Computed values

crystal, space group, case, theory, remark, result, experimental value
InSb2O6, P4_2/mnm, -, PBEsol, -, volume 12.7 Å³/atom, -
TcBr3, Pmmn, -, r2SCAN+rVV10, -, net moment 0.00 μB/atom, -
Be2ClF7, Cc, -, the Bethe-Salpeter equation for an X-ray absorption spectrum (on r2SCAN's bands), -, cross-section at the first peak of the Cl K edge by the Bethe-Salpeter equation 1.26 Mb, -
ZnBe4Te5, I-4m2, -, r2SCAN+rVV10, -, net moment 0.00 μB/atom, -
PrFeO4, P2/c, -, r2SCAN, -, volume 12.3 Å³/atom, -
BaAl2Ge2, I4/mmm, (103) slab, r2SCAN, -, work function 3.63 eV, -
HfZr3O6S2, Pcca, -, r2SCAN, -, shear modulus 90 GPa; Young's modulus 233 GPa, -
Cu3Se4, P-3m1, -, "r2SCAN+rVV10, for the best-conducting or the mean polarisation", above a zero of ε1 at 3.04 eV that is too damped to count, energy of the lowest plasmon for the best-conducting or the mean polarisation 18.17 eV, -
AgAlS2, R3m, -, r2SCAN+rVV10, -, energy of formation -0.83 eV/atom, -
ZnSnSe3, I-42d, -, r2SCAN+rVV10, -, energy of formation -0.56 eV/atom, -
NiPdS3, P-1, -, r2SCAN+rVV10, -, net moment 0.00 μB/atom, -
Cs2HgGeTe4, C2/c, -, r2SCAN+rVV10, -, volume 41.4 Å³/atom, -
β-Al2TiO5, -, -, r2SCAN, -, bulk modulus 203 GPa, -
V2Mo2O11, R-3m, -, derived from perturbation theory for the dielectric response (r2SCAN), -, birefringence within the layers 0.000, -
CdAl30SiSb32, P-42m, -, "r2SCAN+rVV10, Reuss's bound at 300 K", -, Reuss bulk modulus at 300 K by r2SCAN 54.9 GPa, -
GaSbO4, Cmmm, -, r2SCAN, -, density 6.56 g/cm³; energy above competing phases -99 meV/atom; cohesive energy 4.59 eV/atom, "GaSbO4 (rutile, P42/mnm): density = 6.54 g/cm³"
Sr3Ni2O5, Immm, -, HSE06, with a line 87% as strong at 483 cm⁻¹, frequency of the strongest infrared line in HSE06 538 cm⁻¹, -
SnGeSeS, Pmc2_1, temperature: 300, r2SCAN+rVV10, -, lattice thermal conductivity in its best direction at 300 K by the Boltzmann equation in r2SCAN 3.98 W/(m K); mean lattice thermal conductivity with one isotope of each element at 300 K by the Boltzmann equation in r2SCAN 2.23 W/(m K); share of the heat-carrying phonons' scattering that is by four-phonon collisions at 300 K by the Boltzmann equation in r2SCAN 12.2 %; free path beyond which half of the heat is carried at 300 K by the Boltzmann equation in r2SCAN 12.8 nm; lattice thermal conductivity along a at 300 K by the Boltzmann equation in r2SCAN 3.98 W/(m K); lattice thermal conductivity along b at 300 K by the Boltzmann equation in r2SCAN 1.43 W/(m K), -
BaSr2CaSnSeS4, Pmn2_1, -, r2SCAN+rVV10, -, volume 27.7 Å³/atom, -
VW3, Fm-3m, (221) surface, r2SCAN, -, work function 4.27 eV, -
cubic Mg2Si, -, -, r2SCAN, -, shear modulus 51 GPa; Young's modulus 119 GPa, "shear modulus = 47.6 GPa (Voigt average from measured stiffnesses), Young's modulus = 120 GPa (antifluorite)"
VOF, P21/m, temperature: 300, Boltzmann equation in r2SCAN+U, without scattering by spins, mean lattice thermal conductivity at 300 K by the Boltzmann equation in r2SCAN+U 15.99 W/(m K); lattice thermal conductivity in r2SCAN+U at 300 K in the worst direction 9.40 W/(m K); ratio of the lattice thermal conductivity in r2SCAN+U at 300 K in the best direction to that in the worst 3.1, -
H2Se4O9, P1, -, r2SCAN+rVV10, -, density 3.71 g/cm³; energy above competing phases 28 meV/atom; cohesive energy 3.51 eV/atom, -
Be15CrO16, P-4m2, -, r2SCAN+U, -, shear modulus 144 GPa; Young's modulus 354 GPa, -